Simulation summary

| compound | case | method | remark | final-state energy relative to the free reactant molecule and pristine glass (by-product in the gas phase, negative if exoergic) [eV] |
|---|---|---|---|---|
| a-SiC:H with 42 at.% H (modeled as Si40C44H60) | reaction Si-H + CH3OH → Si-OCH3 + H2 of one molecule with one Si-H bond, lowest among the bonds of this kind examined | rev-vdW-DF2 on r2SCAN+rVV10 geometries | the same calculation in r2SCAN+rVV10 missed its lab check on reaction energies; the glass is a bond-switching model | -0.99 |